First-principles data

Task: estimate the DFT (r2SCAN) result for Ga in solid solution in titanium disilicide (TiSi2) in #70 (chemical-potential range limited by precipitation of the pure elements or by vacancies forming spontaneously, without other compounds as competing phases) (remark: not checked against measurements).
Answer: activation energy for interstitial diffusion at equilibrium under Ti-rich conditions, referenced to the most stable site 3.54 eV and activation energy for interstitial diffusion at equilibrium under Si-rich conditions, referenced to the most stable site 2.74 eV

Task: estimate the r²SCAN+rVV10 result for the reaction Mo(CO)6 → Mo(CO)5* + CO at a full inhibitor layer of HCOOH (bound by HCOOH + OH* → CHO2* + H2O; 4.1 per nm²), less one molecule per cell, on amorphous SiO2 surface with an OH density of 4.1 nm⁻² (simulation cell cross-section 1.45 nm²) (remark: one patch of a glass that a learned potential made; the slab has a lower form).
Answer: partial charge of the reacting O atom at the transition state from Bader analysis -1.50 e, partial charge of the reacting Mo atom at the transition state from Bader analysis 1.42 e and partial charge of the reacting C atom at the transition state from Bader analysis 1.17 e

Q: What does RPBE//rev-vdW-DF2 give for the reaction H2O* + O* → 2 OH* on Sc/Si-terminated ScSi(010) (axes c < a < b) (remark: not checked against measurements; the program warned about an electronic state)?
A: The ΔE_r (each adsorbed species calculated separately) is -1.15 eV.

Q: What does DD-PBE0 on HSE06 geometries give for N on O's site next to N on O's site in alpha-Al2O3 in R-3c (charge +2, spin 1, about C1 symmetry, nucleus: N with 1 N at 1.28 Å and 3 Al at 1.94 to 2.25 Å, part of the defect and with the most spin)?
A: The isotropic part of the nitrogen-14 hyperfine tensor is 11.7 MHz, the ¹⁴N anisotropic hyperfine constant b (A∥ = a + 2b) is -11.5 MHz, the ¹⁴N nuclear quadrupole coupling constant is -1.66 MHz and the spin density integrated over the atom's Voronoi cell is 0.817 electrons.

Task: estimate the r²SCAN-D4//ωB97X-D3(BJ) result for the gas-phase dissociative ionization e⁻ + GaMe3 → GaMe2⁺ + CH3 + 2 e⁻ (remark: not checked against measurements).
Answer: thermochemical threshold at 0 K 8.98 eV

Q: What does transition-state theory on HSE06-D3(BJ)//r²SCAN+rVV10 give for the reaction GeH4 → GeH3* + H* (opening one of the surface's Si-Si bonds) on H/Si(110) (1 H on each first-layer Si) (A = 1.25 nm², P = 10 Pa) (remark: r2SCAN+rVV10 missed its lab check on sticking probabilities; with estimated vibrations)?
A: The log10 of the rate constant from the adsorbed state in s⁻¹ at 250 °C is -12.0.

Q: What does RPBE + a wind-force scattering model give for the exchange of a solute Hf atom with a neighboring Ag vacancy in silver (Ag) in #225 (jump distance 2.9 Å, fractional displacement (0, 0.5, 0.5)) (remark: the same calculation in r2SCAN missed its lab check)?
A: The wind effective charge–resistivity product K for current along the hop direction (negative if the atom is pushed with the electrons) is -513 μΩ cm.

Q: What does transition-state theory on rev-vdW-DF2//r²SCAN+rVV10 give for the reaction O-H* + MoOF4 → O-MoOF3* + HF on hydroxylated monoclinic ZrO2(-111) with 4.5 bridging OH nm⁻² (A = 1.33 nm², P = 10 Pa) (remark: not checked against measurements; other bonds change too)?
A: The E_a,des of the gaseous product at 250 °C (Arrhenius) is 0.74 eV and the decadic logarithm of the rate constant for release of the gaseous product from the surface in s⁻¹ at 250 °C is 8.7.

Task: estimate the LAK on r²SCAN geometries result for an O atom (bonded to 1 Ga and 3 Zn at 1.86 to 2.16 Å) in low-density a-InGaZnO4 model with ρ = 5.53 g·cm⁻³ (quenched sample no. 5, free of defects) (remark: such values missed their lab check; a learned potential made the glass).
Answer: ¹⁷O NMR quadrupolar coupling parameter C_Q 3.59 MHz

Q: What does rev-vdW-DF2 give for Co(0001) with adsorbed H2Se and no other surface species or termination layer (undissociated, 1.19 molecules/nm²) (remark: the same calculation in r2SCAN+rVV10 missed its lab check; at best metastable, as a reacted form is lower in r2SCAN+rVV10)?
A: The adsorption energy, defined as E(adsorbate/surface) − E(surface) − E(free adsorbate) is -0.82 eV.

Q: What does PBE0-D3(BJ) give for the gas-phase reaction GaCl2(OiPr) → GaCl(OiPr) + Cl (remark: not checked against measurements)?
A: The bond dissociation enthalpy, ΔH_298 is 402.6 kJ mol⁻¹ and the reaction entropy ΔS_r (298 K, 1 bar) is 131 J/(mol K).

Task: estimate the transition-state theory on rev-vdW-DF2//r²SCAN+rVV10 result for the reaction N-H* + Hf(MeCp)2Me2 → N-Hf(MeCp)2Me* + CH4 (with that N pulled off the surface in the product's settled form, so that the unit has no bond to the surface; Hf(MeCp)2Me2 = dimethylbis(methylcyclopentadienyl)hafnium) on AlN(0001), with NH2 on three in four of the top Al atoms and NH3 on the rest (1.00 nm² cell, gas at 10 Pa) (remark: not checked against measurements; a product has no bond to the surface, and might desorb; the polar slab has an unscreened field).
Answer: E_a,des of the gaseous product at 250 °C (Arrhenius) 0.12 eV and decadic logarithm of the rate constant for release of the gaseous product from the surface in s⁻¹ at 250 °C 11.9

Q: What does r²SCAN-D4//ωB97X-D3(BJ) give for the gas-phase dissociative electron attachment e⁻ + AlMe2(OH) → AlMe2⁻ + OH (remark: not checked against measurements)?
A: The thermochemical threshold at 0 K is 4.70 eV.

Task: estimate the r²SCAN+rVV10 result for the reaction O-H* + ZrCp(NMe2)3 → O-Zr(C5H5)(NMe2)2* + HNMe2 (first ligand exchange) on amorphous HfO2 surface with an OH density of 6.7 nm⁻² (periodic surface cell, 1.19 nm²) (remark: one patch of a glass that a learned potential made).
Answer: ZPE shift of the forward reaction barrier, from the adsorbed state -0.10 eV, ZPE(TS) − ZPE(separated reactants) -0.07 eV and zero-point energy correction to the adsorption energy before reaction 0.03 eV

Q: What does B3LYP-D4/C-PCM give for the transition state in the aqueous cleavage of the Si-O bond of Si(CH3)3-OSi(OH)3 (a cluster model of a silylated oxide or low-k film) by HF2⁻ with NH4⁺ (3 further explicit waters, etchant at 1 mol/L, its parts already together, direct path with no adduct; at this point: Si-F forms, Si-O breaks and H transfer)?
A: The d(Si–O) for the bond to the leaving group is 2.025 Å, the absolute value of the imaginary frequency is 197 cm-1, the silicon–fluorine separation along the forming bond is 1.873 Å and the angle between the forming bond and the leaving-group bond is 177 deg.

Task: estimate the rev-vdW-DF2//r²SCAN+rVV10 result for the reaction MoCl5 → MoCl4* + Cl* at a full inhibitor layer of hexanethiol (bound by HexSH → C6H13S* + ½ H2; 5.6 per nm²) on clean (100) surface of TiN (simulation cell cross-section 1.78 nm²) (remark: not checked against measurements; its electronic state is in doubt; other bonds change too; the inhibitors move aside, over an unknown barrier).
Answer: reaction energy with the products still adsorbed, referenced to the separated reactants 0.39 eV